* (HF)3(H2S)(NH2F) system: PySCF (B3LYP-D4) non-pairwise share of the interaction 33.7 %, BE of the weakest-bound monomer 24.2 kJ/mol, Δr_max(H–F) 11.2 pm
* (HF)(HBr)3(H2O): counterpoise-corrected MP2/CBS with CCSD(T) correction for pairs non-pairwise share of the interaction 34.1 %